First-principles data

PBEsol run on Rh2PdAuNi4Ge4 (space group I4mm) (remark: without LO-TO splitting) finished: top zone-centre optical mode = 317 1/cm
HSE06+D3(BJ) run on S4 Ti1 Zr1 (space group P-3m1), -1.5% (0001) biaxial strain finished: theoretical VBM–CBM gap = 1.00 eV
WC run on Au1 Hf4 Ir1 (space group P4/mmm) (remark: doubtful: it includes the strain energy of another functional's geometry) finished: ΔHf = -0.56 eV per atom
PBEsol run on Bi2 Ca4 O1 (space group I4/mmm), under +2.25% shear between [001] and [110] finished: E_strain = 0.999 meV per atom, shear stress σs = 0.554 GPa
r2SCAN run on Ba2 O3 Sr1 (space group P-3m1) finished: a-axis length = 3.824 Å, lattice parameter c = 9.422 Å, density = 5.710 g/cm³, mean nearest-neighbour distance = 2.693 Å
PBEsol run on In1 Li1 Pt1 Ti1 (space group F-43m) finished: ΔHf = -0.68 eV per atom
r2SCAN run on Ca1 F2 (space group Fm-3m), -0.75% [111] uniaxial strain finished: E_strain = 0.311 meV per atom, σ_uniaxial (tensile > 0) = -0.740 GPa
r2SCAN run on Ag1 Ca1 S3 Y1 (space group C2/m) (remark: doubtful) finished: directional harmonic mean hole mass ⟨1/mh*⟩⁻¹ = 0.490 m₀